DFT results

## Si3N4 (amorphous, rearranged, with NH2 and NH), one impact of a neutral 50 eV Ar atom, incident along the normal, on a line that passes 1.12 Å from N 4.2 Å below the top and 0.41 Å from Si 5.2 Å below the top, slab at 0 K
r2SCAN molecular dynamics results
remark: one trajectory, not a mean; a learned potential made the glass
energy of the most energetic H recoil in the target: 1.33 eV